Simulation summary

Within transition-state theory on r²SCAN+rVV10, the reaction Mo(CO)6 → Mo(CO)5* + CO at a full inhibitor layer of CF3COOH (bound by CF3COOH + OH* → C2O2F3* + H2O; 3.4 per nm²) on amorphous SiO2 with 4.1 OH/nm² (surface cell area 1.45 nm², p = 10 Pa) (remark: not checked against measurements; an unconfirmed saddle; one patch of a glass that a learned potential made; the slab has a lower form; with estimated vibrations) is found to have a lg(r_net / s⁻¹) per site, competing pathways excluded, T = 150 °C of -14.0, a lg(r_net / s⁻¹) per site, competing pathways excluded, T = 250 °C of -11.4 and a lg(r_net / s⁻¹) per site, competing pathways excluded, T = 350 °C of -9.6.